Formula & Space group & Case & Functional & Remark & Result & experimental value \\
\hline
WAu$_{5}$ & P$\bar{6}$2m, hexagonal & - & LDA & - & DOS within ~0.2 eV of E$_{F}$ 0.604 states/eV per atom & - \\
ordered GaAs$_{0.25}$Sb$_{0.75}$ & I$\bar{4}$2m, tetragonal & - & CAM-B3LYP & - & calculated min. direct gap 2.824 eV & GaAs0.25Sb0.75 (alloy, F-43m): band gap = 0.68 eV (polycrystal, 300 K, optical) \\
MnPt$_{7}$ & Cmmm, orthorhombic & -0.75% isotropic strain within the (001) plane & mBEEF & - & net magnetization 0.59 μB/atom & - \\
Al$_{2}$SnSi$_{3}$O$_{11}$ & P1, triclinic & - & rev-vdW-DF2 & - & mean atomic volume 13.6 Å3/atom & - \\
Ca$_{3}$ScNP$_{2}$ & Immm, orthorhombic & - & MACE-MPA-0+D3(BJ) (machine-learned potential) & - & Hill-averaged shear modulus G$_{H}$ 51.75 GPa; isotropic Young's modulus in the Voigt–Reuss–Hill (VRH) scheme 126.8 GPa; ν$_{H}$ 0.225; polycrystalline P-wave velocity 7.132 km s⁻¹; shear sound speed (polycrystalline) 4.248 km s⁻¹; θ$_{D}$ from the mean sound velocity 516.3 K & - \\
Cd4Sb2S & I4/mmm & - & r2SCAN+SOC & - & DOS within ~0.2 eV of E$_{F}$ 0.326 states/eV per atom & - \\
AgIn$_{3}$Sb$_{3}$ & I4mm, tetragonal & - & PET-OMat-S (machine-learned potential) & doubtful: it relaxed to a cell whose proportions differ from the given one's by over 8% & formation energy 0.10 eV atom⁻¹ & - \\
C10H4F3NO2S & P21/c & at 6 GPa & optB88-vdW & - & calculated VBM–CBM gap 2.58 eV & - \\
Mn$_{5}$C$_{3}$ & I4/mcm, tetragonal & - & r2SCAN & doubtful: a missing or small moment may come from starting with too little spin, or none & DOS within ~0.4 eV of E$_{F}$ 0.956 states/eV per atom; Hill-averaged shear modulus G$_{H}$ 155.1 GPa; isotropic Young's modulus in the Voigt–Reuss–Hill (VRH) scheme 407.7 GPa; elastic tensor component C$_{11}$ 719.7 GPa; elastic tensor component C$_{12}$ 226.5 GPa; elastic tensor component C$_{13}$ 228.2 GPa & - \\
Ti2Ta3Si4 & P21/c & - & optB88-vdW & doubtful: it includes the strain energy of another functional's geometry & formation energy -0.57 eV atom⁻¹ & - \\
SiSSe & I-4m2 & - & MACE-MPA-0+D3(BJ) (machine-learned potential) & - & mean atomic volume 23.0 Å3/atom & - \\
Zr$_{4}$Ru$_{8}$SnGe$_{3}$ & Pm$\bar{3}$m, cubic & - & r2SCAN & - & formation energy -0.66 eV atom⁻¹ & - \\